## HfZn3Ga3 (R-3m), on the lattice of VZn3Ga3
r²SCAN results
bulk resistivity at room temperature: 14.8 uOhm cm

## Sr2PtZnN (P4/mmm, tetragonal)
GGA-PBEsol results
bulk resistivity at room temperature: 15.6 uOhm cm

## CaPt3Si (I4mm, tetragonal)
GGA-PBEsol results
bulk resistivity at room temperature: 17.7 uOhm cm

## HfV2C3 (P-3m1)
GGA-PBEsol results
bulk resistivity at room temperature: 62.8 uOhm cm

## MgTiAuCu (F-43m, cubic), in the unit cell of MgTiAuAg
r²SCAN results
bulk resistivity at room temperature: 48.5 uOhm cm

## Rh2ZnGe (P4/mmm, tetragonal)
GGA-PBEsol results
bulk resistivity at room temperature: 16.1 uOhm cm

## Ti3Cu4Si2 (P-62m), on the lattice of Ti3Cu4Ge2
GGA-PBEsol results
remark: doubtful
bulk resistivity at room temperature: 79.8 uOhm cm

## LuAg2In (Fm-3m), on the lattice of ScAg2In
GGA-PBEsol results
bulk resistivity at room temperature: 15.2 uOhm cm

## CdAgCu (I4mm, tetragonal)
GGA-PBEsol results
bulk resistivity at room temperature: 4.6 uOhm cm

## La3AuN3 (P4/mmm, tetragonal)
GGA-PBEsol results
bulk resistivity at room temperature: 24.5 uOhm cm

## Sc3Ag2Al (P-3m1, trigonal)
GGA-PBEsol results
bulk resistivity at room temperature: 50.2 uOhm cm

## LaMg2Ag4 (I4/mmm)
r²SCAN results
bulk resistivity at room temperature: 19.6 uOhm cm

## CaPd2Ag4 (I4/mmm, tetragonal)
GGA-PBEsol results
bulk resistivity at room temperature: 7.0 uOhm cm

## HfNbSn (I4mm)
GGA-PBEsol results
bulk resistivity at room temperature: 49.9 uOhm cm

## RuMo2Al (Ama2, orthorhombic)
GGA-PBEsol results
bulk resistivity at room temperature: 32.1 uOhm cm

## LaSrMg4 (F-43m, cubic)
GGA-PBEsol results
bulk resistivity at room temperature: 40.7 uOhm cm